First-principles data

We ran DFT-r2SCAN on Rb2BaPuO6 (space group R-3, #148) and found that its net spin moment is 0.0 μB/atom.
When Ca2PtZn (space group Amm2, #38) is calculated with DFT-r2SCAN, the density is 5.81 g cm⁻³, the formation energy ΔE_cp relative to the most competing phases is 11 meV atom⁻¹, the atomisation energy per atom is 3.53 eV atom⁻¹ and the DOS at the Fermi level is 0.51 per eV per atom.
We ran r²SCAN+rVV10 on CsBiS2 (space group P21/m, #11) and found that its enthalpy of formation is -0.9 eV atom⁻¹.
When BeZrO2S (space group C2221, #20) is calculated with DFT-PBE, the density is 4.89 g cm⁻³, the formation energy ΔE_cp relative to the most competing phases is 206 meV atom⁻¹ and the atomisation energy per atom is 6.24 eV atom⁻¹.